| Formula | Case | Functional | Remark | Result |
|---|---|---|---|---|
| SiMe3(OMe) adsorbed on α-cristobalite SiO2(101) with 2.4 OSiMe3 and 2.4 OH per nm² | molecularly adsorbed at 0.61 per nm² | r²SCAN+rVV10 | distant slab atoms move, so it may depend on the cell's size; one of several forms of this termination | net Bader charge on the adsorbate 0.03 e; vacuum level shift on adsorption -0.24 eV |
| CCHCHCCHC/Ni(111) adsorption system | - | rev-vdW-DF2 | - | net Bader charge on the adsorbate -1.02 e; work function change on adsorption (one adsorbate per 0.85 nm²) -0.82 eV; highest harmonic wavenumber of the adsorbate 3049 cm-1 |
| CF2 adsorbed on a free sheet of graphene | coverage 0.77 per nm², intact | r²SCAN+rVV10 | - | net Bader charge on the adsorbate -0.03 e; work function change on adsorption 0.06 eV |
| GeH4 precursor or reactant on an unpassivated monoclinic HfO2(-111) surface | molecularly adsorbed at 0.76 per nm² | r²SCAN+rVV10 | - | net Bader charge on the adsorbate 0.04 e; vacuum level shift on adsorption -0.34 eV |